DFT results

(Sb<sub>0.625</sub>In<sub>0.375</sub>)<sub>2</sub>S<sub>3</sub> in Pnma, random alloy by r²SCAN+rVV10 (remark: The cell didn't keep the structure that is given, since its atoms moved up to 1.2 Å from their sites, so its values are those of a distorted form) -> formation energy -0.45 eV per atom
Lu<sub>0.75</sub>Sc<sub>0.25</sub>VO<sub>4</sub> in I4<sub>1</sub>/amd, random alloy by r2SCAN -> volume 12.5 Å³ per atom